First-principles data

## tetragonal ordered Sc0.5In0.5N in P4/mmm, tetragonal, under +1.2% shear between [001] and [110]
r²SCAN results
energy relative to the unstrained cell: 0.813 meV/atom
shear stress: 1.688 GPa